[r2SCAN+rVV10] Hg₃AsSe₄Br (space group No. 186): shear modulus = 14.8 GPa, Young's modulus = 38.3 GPa, Poisson ratio = 0.29, density = 7.22 g/cm³, hydrostatic bulk modulus = 26.6 GPa, universal anisotropy index = 1.1
[r²SCAN] Fe₂Co₂Ni₂GaAl (space group No. 115): volume = 11.7 Å³/atom
[r²SCAN] Pd₂PtSb₄ (space group No. 12), antimony-121 Mössbauer spectra: mean isomer shift against InSb = -1.00 mm/s
[r²SCAN] Ta2Ru3Sn2 (space group R3m): volume = 17.4 Å³/atom
[HSE] magnesium thiochromite (MgCr₂S₄) (space group No. 164): calculated band gap = 1.52 eV
[r²SCAN] K₃Hg₄ (space group No. 71): unscreened plasma energy of free electrons = 3.67 eV, least unscreened plasma energy over polarisations = 2.75 eV, lowest plasmon = 2.05 eV, width of clear window above plasmon = 0.00 eV, plasmonic quality −ε1/ε2 at 633 nm = 0.24, sunlight absorbed by an opaque piece = 45 %
[r²SCAN] TiFeGe (space group No. 139): absorption of a small sphere in water (400 to 700 nm) = 15 μm²/μm³, absorption of a small sphere in water (700 to 1350 nm) = 5.4 μm²/μm³
[r²SCAN] Sc₃WMn₈ (space group No. 1): mean Bader charge (Sc) = 1.45 e, mean Bader charge (W) = -0.63 e, mean Bader charge (Mn) = -0.47 e
[r²SCAN] Ba₂ScRhO₆ (space group No. 225): formation energy = -2.58 eV/atom
[r²SCAN] Sr₂Pd₄AgSn₃ (space group No. 115): formation energy = -0.66 eV/atom
[r2SCAN+rVV10] SrAu2SnSe4 (space group I222): shear modulus = 9.1 GPa, Young's modulus = 24.9 GPa, Poisson ratio = 0.36, density = 6.87 g/cm³, hydrostatic bulk modulus = 29.2 GPa, universal anisotropy index = 2.5
[r²SCAN] Na₂Zn₃SnAs₄ (space group No. 8): nearest neighbours (Zn–As) = 2.38 Å, nearest neighbours (Sn–As) = 2.62 Å, nearest neighbours (Na–As) = 2.96 Å